First-principles data

crystal, system, theory, remark, result
interstitial H near the interface of Si3N4 on the polar faces of Al0.25Ga0.75N, "1.4 Å into the amorphous Si3N4 from interface 1, the metal face, (0001), of Al0.25Ga0.75N against Si3N4, bonded to 1 N at charge +1, bonded to 1 Si at charge -1", HSE06, "one site in one model; one charge is only metastable; the H stays a proton, with its electrons on the stack's own atoms; this method missed its lab check", "Et − Ev (+1/0), Al0.25Ga0.75N 3.95 eV; thermodynamic transition level (+1/0), energy below the conduction band edge of Al0.25Ga0.75N -0.23 eV; thermodynamic transition level ε(+1/0) relative to the valence band maximum of amorphous Si3N4 3.27 eV; (+1/0) charge transition level below the CBM of amorphous Si3N4 1.17 eV"
N dangling bond (backed by three Ga) with added H near the interface of SiO2 on the polar faces of Al0.25Ga0.75N, "1.1 Å deep in Al0.25Ga0.75N, interface 2, N-face (000-1) Al0.25Ga0.75N/SiO2", TASK, one site in one model; one charge is only metastable; a lower structure may be missing; the same calculation in HSE06 missed its lab check, "Et − Ev (+2/+1), Al0.25Ga0.75N -1.16 eV; Et − Ev (+1/0), Al0.25Ga0.75N -0.20 eV"
missing O atom near the interface of an Al2O3 film on Al0.25Ga0.75N(0001), "4.8 Å from the Ga-face Al0.25Ga0.75N (0001) interface (interface 1) into the amorphous Al2O3, bonded to 3 Al", HISS, one site in one model; the same calculation in HSE06 missed its lab check, "Et − Ev (+1/0), Al0.25Ga0.75N 3.12 eV"